{"formula": "Y₈PSe₄S₃", "sg": "R3̄m", "xc": "r2SCAN", "lattice parameter a [angstrom]": 7.967, "c [angstrom]": 19.90}
{"formula": "Sc₆SiSe₃S₂", "sg": "C2/m", "case": "point defect Bi_Sc (site 2 of 2), on 1 of 18 sublattice sites", "xc": "r2SCAN", "lattice parameter a [angstrom]": 6.660, "b lattice parameter [angstrom]": 11.50, "c [angstrom]": 6.705, "change in average atomic volume [%]": 3.260}
{"formula": "BeCu₂SiSe₄", "sg": "Amm2", "xc": "r2SCAN", "lattice parameter a [angstrom]": 3.771, "b lattice parameter [angstrom]": 7.544, "c [angstrom]": 11.13, "ρ_calc [g/cm³]": 5.035, "mean nearest-neighbour distance [angstrom]": 2.291, "average distance d_avg from Si to the 4 nearest atoms [angstrom]": 2.345}
{"formula": "La14InSn", "sg": "P4/mmm", "xc": "r2SCAN", "lattice parameter a [angstrom]": 7.230, "c [angstrom]": 10.59}
{"formula": "Hf₃Te₂", "sg": "I4/mmm", "case": "point defect Ta_Hf (13-fold site), on 1 of 15 sublattice sites", "xc": "r2SCAN+D3(BJ)", "lattice parameter a [angstrom]": 3.666, "c [angstrom]": 18.18, "mean dopant–neighbour distance over the 13 closest atoms [angstrom]": 3.204, "change in average atomic volume [%]": -0.869}
{"formula": "Heusler FeCo₂Ge", "sg": "Fm3̄m", "case": "point defect Zn_Ge, on 1 of 8 sublattice sites", "xc": "r2SCAN", "lattice parameter a [angstrom]": 5.689, "mean dopant–neighbour distance over the 8 closest atoms [angstrom]": 2.491, "change in average atomic volume [%]": -0.745}
{"formula": "Ti₆CO₂", "sg": "Pnnm", "xc": "r2SCAN", "lattice parameter a [angstrom]": 4.771, "b lattice parameter [angstrom]": 5.206, "c [angstrom]": 8.974, "ρ_calc [g/cm³]": 4.935, "mean nearest-neighbour distance [angstrom]": 2.100, "separation of the closest pair of atoms [angstrom]": 2.093}
{"formula": "kesterite-type Cu₂ZnGeS₄", "case": "point defect Pt_Zn, on 1 of 5 sublattice sites", "xc": "r2SCAN", "lattice parameter a [angstrom]": 5.285, "c [angstrom]": 10.63, "mean dopant–neighbour distance over the 4 closest atoms [angstrom]": 2.360, "change in average atomic volume [%]": 0.161}
{"formula": "IrSn", "sg": "P-3m1", "xc": "PBEsol", "lattice parameter a [angstrom]": 3.981, "c [angstrom]": 5.595}
{"formula": "Ni₂SnAs", "sg": "Pmmn", "xc": "r2SCAN", "lattice parameter a [angstrom]": 3.737, "b lattice parameter [angstrom]": 5.067, "c [angstrom]": 6.509, "ρ_calc [g/cm³]": 8.382, "mean nearest-neighbour distance [angstrom]": 2.439, "separation of the closest pair of atoms [angstrom]": 2.379}
{"formula": "ordered Ga₀.₅Al₀.₅Sb", "sg": "Pmm2", "xc": "r2SCAN", "lattice parameter a [angstrom]": 4.357, "b lattice parameter [angstrom]": 4.357, "c [angstrom]": 18.43}
{"formula": "In₅AlP₆", "sg": "C2", "case": "point defect Ge_P (site 3 of 3), on 1 of 18 sublattice sites", "xc": "r2SCAN", "lattice parameter a [angstrom]": 13.06, "b lattice parameter [angstrom]": 5.831, "c [angstrom]": 8.283, "mean dopant–neighbour distance over the 4 closest atoms [angstrom]": 2.560, "change in average atomic volume [%]": 0.715}
{"formula": "Zr₂PtGe₂", "sg": "C2/m", "xc": "r2SCAN", "lattice parameter a [angstrom]": 10.11, "b lattice parameter [angstrom]": 4.083, "c [angstrom]": 9.885, "ρ_calc [g/cm³]": 9.570, "mean nearest-neighbour distance [angstrom]": 2.600, "β angle of the conventional unit cell [°]": 117.2}
{"formula": "Co₂AlSi₂", "sg": "P3̄m1", "case": "point defect Be_Si, with 8.33% beryllium", "xc": "r2SCAN", "lattice parameter a [angstrom]": 3.888, "c [angstrom]": 4.578, "mean dopant–neighbour distance over the 11 closest atoms [angstrom]": 2.521, "change in average atomic volume [%]": -0.423}
{"formula": "Ca₃Mg₄Ge₄", "sg": "C2/m", "xc": "r2SCAN", "lattice parameter a [angstrom]": 8.600, "b lattice parameter [angstrom]": 14.95, "c [angstrom]": 4.480}
{"formula": "YCo₄Al", "sg": "P6̄m2", "xc": "r2SCAN", "lattice parameter a [angstrom]": 5.040, "c [angstrom]": 3.890}
{"formula": "LaCu₂GaSn", "sg": "P4/nmm", "xc": "r2SCAN", "lattice parameter a [angstrom]": 4.400, "c [angstrom]": 10.25, "ρ_calc [g/cm³]": 7.606, "mean nearest-neighbour distance [angstrom]": 2.693, "separation of the closest pair of atoms [angstrom]": 2.486}
{"formula": "Zr₃In", "sg": "I4/mmm", "case": "point defect Ta_Zr (site 1 of 2), on 1 of 27 sublattice sites", "xc": "r2SCAN", "lattice parameter a [angstrom]": 4.361, "c [angstrom]": 9.410, "mean dopant–neighbour distance over the 12 closest atoms [angstrom]": 3.132, "change in average atomic volume [%]": -0.723}
{"formula": "YGeS", "sg": "I4/mmm", "case": "point defect Si_Ge, on 1 of 10 sublattice sites", "xc": "r2SCAN", "lattice parameter a [angstrom]": 3.766, "c [angstrom]": 17.68, "mean dopant–neighbour distance over the 4 closest atoms [angstrom]": 2.587, "change in average atomic volume [%]": -0.330}
{"formula": "ordered In₀.₈Al₀.₂As₀.₈Sb₀.₂", "sg": "I4̄m2", "case": "point defect Cd_Al, on 1 of 5 sublattice sites", "xc": "r2SCAN", "lattice parameter a [angstrom]": 4.323, "c [angstrom]": 30.70, "mean dopant–neighbour distance over the 4 closest atoms [angstrom]": 2.671, "change in average atomic volume [%]": 0.750}
{"formula": "ordered In₀.₃₇₅Ga₀.₆₂₅P₀.₈₇₅As₀.₁₂₅", "sg": "Pmm2", "case": "point defect Al_Ga (site 4 of 5), on 1 of 10 sublattice sites", "xc": "r2SCAN", "lattice parameter a [angstrom]": 3.981, "b lattice parameter [angstrom]": 3.988, "c [angstrom]": 22.71, "mean dopant–neighbour distance over the 4 closest atoms [angstrom]": 2.415, "change in average atomic volume [%]": 0.050}
{"formula": "KNbO3", "sg": "P4mm", "case": "Hf substituting for Nb, 1 in 6", "xc": "PBEsol", "lattice parameter a [angstrom]": 4.007, "c [angstrom]": 4.038, "mean dopant–neighbour distance over the 6 closest atoms [angstrom]": 2.075, "change in average atomic volume [%]": 1.162}
{"formula": "SnTe₅", "sg": "P2/m", "xc": "r2SCAN", "lattice parameter a [angstrom]": 5.715, "b lattice parameter [angstrom]": 4.279, "c [angstrom]": 8.149, "ρ_calc [g/cm³]": 6.326, "mean nearest-neighbour distance [angstrom]": 2.960, "β angle of the conventional unit cell [°]": 94.63}
{"formula": "NaMgCuF6", "sg": "P312", "xc": "HSE06", "lattice parameter a [angstrom]": 5.131, "c [angstrom]": 4.960, "ρ_calc [g/cm³]": 3.301, "mean nearest-neighbour distance [angstrom]": 1.952, "separation of the closest pair of atoms [angstrom]": 1.888}
{"formula": "WCo4", "sg": "I4/m", "xc": "PBEsol", "lattice parameter a [angstrom]": 5.627, "c [angstrom]": 3.511, "ρ_calc [g/cm³]": 12.53, "mean nearest-neighbour distance [angstrom]": 2.446, "average distance d_avg from W to the 12 nearest atoms [angstrom]": 2.520}
{"formula": "TiAu₂", "sg": "I4/mmm", "case": "point defect As_Au, on 1 of 18 sublattice sites", "xc": "r2SCAN", "lattice parameter a [angstrom]": 3.429, "c [angstrom]": 8.647, "mean dopant–neighbour distance over the 10 closest atoms [angstrom]": 2.808, "change in average atomic volume [%]": 0.443}
{"formula": "Ca₂Cu₄GeAs₃", "sg": "C222", "case": "point defect P_As (4-fold site), on 1 of 9 sublattice sites", "xc": "r2SCAN", "lattice parameter a [angstrom]": 5.777, "b lattice parameter [angstrom]": 5.790, "c [angstrom]": 10.33, "mean dopant–neighbour distance over the 4 closest atoms [angstrom]": 2.378, "change in average atomic volume [%]": -0.875}
{"formula": "HfGe₂Si₃N₈", "sg": "C2/m", "case": "point defect Sn_Si (6-fold site), on 1 of 6 sublattice sites", "xc": "r2SCAN", "lattice parameter a [angstrom]": 10.10, "b lattice parameter [angstrom]": 5.841, "c [angstrom]": 5.847, "mean dopant–neighbour distance over the 6 closest atoms [angstrom]": 2.126, "change in average atomic volume [%]": 3.892}
{"formula": "ordered In₀.₂₅Ga₀.₇₅Te₀.₂₅S₀.₇₅", "sg": "P3m1", "xc": "r2SCAN+D3(BJ)", "lattice parameter a [angstrom]": 3.781, "c [angstrom]": 16.09}
{"formula": "Mo2GaC MAX phase", "sg": "P63/mmc", "case": "Ni substituting for Mo, 1 in 16", "xc": "r2SCAN", "lattice parameter a [angstrom]": 3.049, "c [angstrom]": 13.04, "mean dopant–neighbour distance over the 3 closest atoms [angstrom]": 2.023, "change in average atomic volume [%]": -1.099}
{"formula": "In₃GaNAs₃", "sg": "P1", "xc": "r2SCAN", "lattice parameter a [angstrom]": 4.049, "b lattice parameter [angstrom]": 6.996, "c [angstrom]": 7.010}
{"formula": "Y3PdAl5", "sg": "P31m", "xc": "r2SCAN", "lattice parameter a [angstrom]": 6.992, "c [angstrom]": 4.382}